First-principles data

formula & symmetry & case & method & theoretical band gap [eV] \\
\hline
Co3CuAl2 & P3m1 & at 3 GPa & PBEsol+DMFT & 0.0 \\